RPBE//r2SCAN+rVV10 run on Si(001)-(2×1):H, reaction Si2H6(g) + H* → Si2H5* + H2(g) (exchange with a surface group; the molecule's Si atom gives one of its own H atoms to the leaving group, and takes the surface's) at a surface Si atom, surface cell area 2.36 nm² (remark: not checked against measurements) finished: ΔE‡ (from the adsorbed state) = 1.91 eV, energy of the transition state above the separated reactants = 2.30 eV, Eb,rev referenced to the adsorbed products = 2.05 eV, maximum uphill energy along the full pathway through desorption, from any state to any later one = 2.30 eV
r2SCAN meta-GGA run on Al2O3 in #167, α-Al2O3 structure type, compressed along [10-10] under uniaxial stress conditions (remark: past the first instability in r2SCAN) finished: ε_trans (⊥ load, ⊥ [-12-10]) at ε_axial = −20% = 5.6 %, ε_trans (⊥ load, ⊥ [-12-10]) at ε_axial = −22% = 6.4 %, ε_trans (⊥ load, ⊥ [-12-10]) at ε_axial = −24% = 7.0 %, ε_trans (⊥ load, ⊥ [-12-10]) at ε_axial = −25% = 7.4 %, ε_trans (⊥ load, ⊥ [-12-10]) at ε_axial = −25.5% = 7.8 %
RPBE//rev-vdW-DF2 run on MoOBr4* dissociation to MoOBr3* and Br* on the Mo/N termination of β-Mo2N(001) finished: intrinsic activation energy of the surface step, from the adsorbed reactant = 0.02 eV, ETS relative to the gas-phase reactant = -4.37 eV
DFT-LDA run on wurtzite AlN with Ca on 8.33% of the cation sites and Zr on 8.33% of the cation sites, stress-free, one quasi-random Al40Ca4Zr4N48 cell, uniform polarization reversal through the layered hexagonal structure (remark: the same calculation in r2SCAN+rVV10 missed its lab check; real films switch at far lower fields) finished: intrinsic coercive field for forward switching, from the steepest slope of the energy path = 20.1 MV/cm, homogeneous-switching coercive field from the path's steepest slope, backward = 18.3 MV/cm
r2SCAN with a full core hole run on a-InGaZnO4 at a low density of 5.53 g/cm³, O atom (neighbours Ga at 1.77 Å (which has 4 O), Zn at 1.91 Å (4 O), Zn at 1.94 Å (5 O)), defect-free, melt-quenched sample 2, broadened by 1 eV, energy scale aligned to the experimental peak of ZnO (remark: not checked against measurements; a learned potential made the glass) finished: O K-edge σ_abs at peak 1 of 2 = 1.23 Mb, O K-edge XANES peak height (absolute cross section, 2nd of 2 peaks) = 1.00 Mb
optB88-vdW//rev-vdW-DF2 run on cyclo[CCH(O)CHCCHCH]* → CHCCHCHCCHO* on W(110) (remark: not checked against measurements) finished: reaction energy for separately adsorbed reactants and products = -1.74 eV
PBEsol (partly with r2SCAN force constants) + T-matrix and Boltzmann transport run on 3C-SiC in F-43m, Be on C's site, charge +4, Be relaxed off the site, like an interstitial beside a vacancy, no free-carrier scattering, 1e20 defects/cm³ (remark: the same calculation in r2SCAN missed its lab check on dopants that give free carriers; from a small supercell, whose images affect the defect strongly) finished: average mass-only phonon-defect scattering rate at 2 THz = 0.00084 ns⁻¹, average mass-only phonon-defect scattering rate at 3 THz = 0.0044 ns⁻¹, average mass-only phonon-defect scattering rate at 4 THz = 0.015 ns⁻¹, average mass-only phonon-defect scattering rate at 6 THz = 0.084 ns⁻¹, average mass-only phonon-defect scattering rate at 8 THz = 0.38 ns⁻¹, average mass-only phonon-defect scattering rate at 12 THz = 0.41 ns⁻¹
ωB97M-V/C-PCM//B3LYP-D4 run on Si-O scission by HF2⁻(aq) in Si(OH)3-OZr(OH)3 (Zr silicate cluster), 3 additional explicit water molecules, 1 M etchant, associative mechanism (remark: this method missed its lab check; includes the metal's uptake of water; the metal may hold too few waters; forms with a further bridge, which can be much lower, were left out) finished: ΔG of the product complex vs. separated reactants (25 °C) = -61.9 kJ/mol
PBEsol ΔSCF on r2SCAN+rVV10 geometries run on bare (0001)-oriented cobalt surface, Co atom (in C10H8Co; bonded to 10 C, and to Co of the surface) of reacted CoCp2 (split into C10H8Co (on Co) and 2 × H (on Co)), at a coverage of 1.19/nm² (remark: not checked against measurements; other products may be lower; less sure for a transition metal in a compound) finished: core-level Co 2p3/2 binding-energy shift (relative to Co bonded to 7 C in gaseous CoCp(CO)2, after adding the adsorbate-free surface's work function) = -1.83 eV
ωB97M-V//ωB97X-D3(BJ) run on SiHCl3 + SiH3N(CH3)2 → SiCl3N(CH3)2 + SiH4 (gas-phase ligand exchange) (remark: not checked against measurements) finished: ΔH_rxn at 298 K = -33.1 kJ/mol, free enthalpy of reaction ΔrG at 100 °C and 1 bar = -24.4 kJ/mol, free enthalpy of reaction ΔrG at 200 °C and 1 bar = -21.7 kJ/mol, free enthalpy of reaction ΔrG at 300 °C and 1 bar = -18.9 kJ/mol, free enthalpy of reaction ΔrG at 400 °C and 1 bar = -16.0 kJ/mol
PW6B95-D3(BJ)//ωB97X-D3(BJ) run on intermediate of the gas-phase ligand exchange TiF4 + Al(N(CH3)2)3 → Ti(N(CH3)2)F3 + Al(N(CH3)2)2F, S = 0, new bonds formed and old bonds not yet broken (remark: not checked against measurements) finished: relative enthalpy ΔH at 298 K (isolated reactants taken as zero) = -182.4 kJ/mol
r2SCAN on r2SCAN+rVV10 geometries run on CH2-bridged OSG (SiCOH) with CH2 at 25% of the bridging sites (modeled as Si32C16O48H32), reaction Si-O + NH3 → Si-NH2 + H-O of one molecule with one Si-O bond, for one 1.62 Å Si–O bond chosen for its low-energy transition state, attacked Si coordinated by 4 O, leaving O by 2 Si, Si–O–Si angle 162° (remark: not checked against measurements; the glass is a bond-switching model) finished: energy of the molecular precursor state relative to the gas-phase molecule plus the empty glass = -0.07 eV
DFT (PBEsol) run on WSi2 in #139, tungsten atoms randomly occupying silicon lattice sites, 18% of Si sites, equivalent to 12.2 per 100 total lattice sites (remark: a cell changed shape, which a film might not allow) finished: r.m.s. atomic displacement √⟨u²⟩ relative to the lattice sites = 0.20 Å, largest principal strain against the perfect crystal at equal volume (in any cell, uncertain by up to 2 points) = 3.1 %
r2SCAN-D4//ωB97X-D3(BJ) run on gas-phase ion-pair formation e⁻ + TeH(NMe2) → TeH⁻ + NMe2⁺ + e⁻ (remark: not checked against measurements; a ground state's spin is unsure; the ion is taken intact, though it has a lower isomer) finished: thermodynamic threshold (T = 0 K) = 8.06 eV
r2SCAN+rVV10 run on unsupported 6-cation-layer ZrO2 (110) slab cleaved from the tetragonal P42/nmc phase, hkl in the 3.6 × 3.6 × 5.2 Å cell setting, O → 2 F substitution at a coverage of 2 per 26 Å² on each surface (remark: not checked against measurements; it may have no barrier to the lower form; only metastable) finished: effective CN in cation plane 1, counted from the surface of higher vacuum energy = 6.8, effective CN in cation plane 2, counted from the surface of higher vacuum energy = 6.5, effective CN in cation plane 3, counted from the surface of higher vacuum energy = 6.7, effective CN in cation plane 4, counted from the surface of higher vacuum energy = 6.4, effective CN in cation plane 5, counted from the surface of higher vacuum energy = 6.6, effective CN in cation plane 6, counted from the surface of higher vacuum energy = 6.9
PBE0-D3(BJ) run on gas-phase reaction GaMe2(vinyl) → GaHMe2 + C2H2 finished: absolute wavenumber of the transition state's imaginary normal mode = 737 1/cm, dTS(C-H), breaking bond = 1.810 Å, dTS(Ga-C), breaking bond = 2.179 Å, internuclear distance of the partially formed Ga-H bond in the activated complex = 1.649 Å
r2SCAN+rVV10 run on rhodium cluster (n = 6) on a monolayer WS2 support, most stable three-dimensional or standing geometry finished: d_min(Rh-Rh) in the cluster = 2.46 Å, nearest-neighbour distance to surface S = 2.21 Å, Σq_Bader over the cluster atoms = 0.47 e, Σm_Hirshfeld over the cluster atoms (spin only) = 3.9 μB, adhesion energy from a single-point free-cluster reference at the supported geometry (positive if bound) = 6.59 eV
ωB97X-D3(BJ) run on gaseous SbOF3, name: trifluorooxoantimony finished: charge on the Sb atom from Hirshfeld population analysis (HPA) = 0.95 e, charge on the O atom from Hirshfeld population analysis (HPA) = -0.38 e, Hirshfeld atomic charge of each F = -0.19 e
r2SCAN on r2SCAN+rVV10 geometries run on amorphous SiO2 with 4.1 OH per nm², surface O atom (bonded to Si, and to Si of the adsorbate; 0.4 Å below the adsorbate-free surface's top heavy atom) beside the adsorbed product of the step O-H* + Si2H6 → O-SiH3* + SiH4, coverage 0.69 per nm² (remark: one small patch, and a learned potential made the glass; the surface is metastable, as it has a lower form; the product may have lower forms) finished: ground-state q_Bader(O) = -1.63 e, Q_Bader of O (final state, incl. core-hole charge) = -0.90 e
r2SCAN on r2SCAN+rVV10 geometries run on bare (100) face of TiN, O atom (bonded to H and C; donating an H bond to N) of intact adsorbed acetic acid, at a coverage of 0.86/nm² finished: ground-state q_Bader(O) = -1.26 e
r2SCAN meta-GGA run on Cu in #225, O_i–P_Cu defect pair, supercell, N_sites = 108 (remark: not checked against measurements; only an order of magnitude, with no vibrational entropy) finished: log₁₀ K_pair at 100 °C (dilute-limit equilibrium ratio of pair concentration to the product of isolated-solute concentrations, all per host atom) = 7.1, log₁₀ K_pair at 400 °C (dilute-limit equilibrium ratio of pair concentration to the product of isolated-solute concentrations, all per host atom) = 4.3
PBEsol on r2SCAN+rVV10 geometries run on isolated slab with 16 metal-atom layers built from bulk P21/c HfO2 in the (110) orientation, clean surface (remark: not checked against measurements) finished: E_surf (mean of both faces) = 1.5 J m⁻², relative energy ΔE referenced to monoclinic P21/c bulk = 226.2 meV per cation, size of the vacuum-level shift from one face to the other = 0.00 eV
DD-PBE0 run on V_O defect in amorphous Ga-Zn oxide, Ga/Zn = 1/1, mean value over the sites (remark: a learned potential made the glass; not checked against measurements) finished: (2+/0) defect level below the bottom of the conduction band = 0.92 eV, Ec − E(+2/0), both charge states taken after any downhill hop = 0.70 eV, thermodynamic +2/0 transition level measured down from the CBM, both charges on a single site = 1.17 eV
PBEsol ΔSCF on r2SCAN+rVV10 geometries run on bare (110)-oriented molybdenum surface, Cl atom (bonded to 3 Mo of the surface; one of 2 alike) of the adsorbed product of the step SiH2Cl* → SiH2* + Cl* (earlier: SiH2Cl2 dissociates at its bond to Cl), at a coverage of 0.89/nm² (remark: its lab check passed, but had no case like this; the product may have lower forms) finished: Cl 2p3/2 core-level binding energy relative to EF (calibrated against one experimental peak) = 199.42 eV